DFT results

a-Al₂O₃ with a surface OH coverage of 7.2 per nm², reaction [C4H12NSi]* + Mo(CO)6 → [C4H12NSi]Mo(CO)5* + CO at a full inhibitor layer of bis(dimethylamino)dimethylsilane (bound by SiMe2(NMe2)2 + H* → SiC4H12N* + C2H7N; 1.8 per nm²), less one molecule per cell,, A = 1.11 nm², P = 10 Pa by transition-state theory on rev-vdW-DF2//r2SCAN+rVV10 (remark: not checked against measurements; one patch of a glass that a learned potential made; the slab has a lower form; with estimated vibrations) -> log10(net TOF / s⁻¹) at 150 °C, without competing reactions -13.2, log10(net TOF / s⁻¹) at 250 °C, without competing reactions -10.7, log10(net TOF / s⁻¹) at 350 °C, without competing reactions -9.1
a-Si₃N₄ with an areal density of 4.3 per nm² for NH₂ and 4.3 per nm² for NH, reaction [C5H7O2]* + Mo(MeCp)(CO)2(NO) → [C5H7O2]Mo(MeCp)(CO)(NO)* + CO (Mo(MeCp)(CO)2(NO) = dicarbonyl(methylcyclopentadienyl)(nitrosyl)molybdenum) at a full inhibitor layer of acetylacetone (enol) (bound by Hacac + NH2* → C5H7O2* + NH3; 3.4 per nm²), A = 1.16 nm², P = 10 Pa by transition-state theory on HSE06-D3(BJ)//r2SCAN+rVV10 (remark: not checked against measurements; from a constrained structure, not a true saddle; its edge-sharing tetrahedra may be unusually reactive; one patch of a glass that a learned potential made; the slab has a lower form; with estimated vibrations) -> log10(net TOF / s⁻¹) at 150 °C, without competing reactions -16.3, log10(net TOF / s⁻¹) at 250 °C, without competing reactions -13.5, log10(net TOF / s⁻¹) at 350 °C, without competing reactions -11.6